CuInHfSe4 (copper indium hafnium selenide) (space group Imma), Mn-for-Cu substitution, substituted fraction x = 1/4; HSE06 hybrid DFT (remark: doubtful: it includes the strain energy of another functional's geometry); substitutional energy -0.6 eV
Ca5AuSi2 (calcium gold silicide) (space group Fmmm); SOGGA (remark: doubtful: the average over energy may be far from the value at the Fermi level itself, and can even change the other way); density of electronic states g(E) within roughly 0.4 eV on either side of the Fermi level 0.582 states/eV per atom